Calculated properties

PtPdTe3Se (P3m1) by DFT (PBEsol) => lattice parameter along the a axis 3.983 Å, lattice parameter c 9.974 Å, density 9.251 g/cm³, mean nearest-neighbor separation 2.649 Å
Ir2Ni4Al2C (P4/mmm) by MACE-MPA-0 (machine-learned potential) => cell volume per atom 11.8 A^3/atom
Ag2SiSeTe2 (Cmc21), (100)-plane biaxial strain: -1.6% by hybrid DFT (HSE06) => calculated band gap 1.29 eV
Ti10B5CSi4 (Pm), -0.5% [100] uniaxial strain by r2SCAN+D3(BJ) => mean density of states in a window of roughly ±0.4 eV centred on EF 0.435 states/eV per atom, strain energy 0.217 meV per atom, uniaxial stress (tension positive) -0.809 GPa
Eu2CuAu3Si4 (C222) by PET-OMat-S (machine-learned potential) => formation energy -0.55 eV atom⁻¹
M-type LuTaO4 (C2/c), (001)-plane biaxial strain: -1% by hybrid DFT (HSE06) => me* 1.43 m_e
BaSn (Cmcm) by TPSS (remark: doubtful: it includes the strain energy of another functional's geometry) => E − E(P63/mmc) -223.8 meV per atom
SrWO4 (P2/c), +3% [001] uniaxial strain by MACE-MPA-0+D3(BJ) (machine-learned potential) => cell volume per atom 14.4 A^3/atom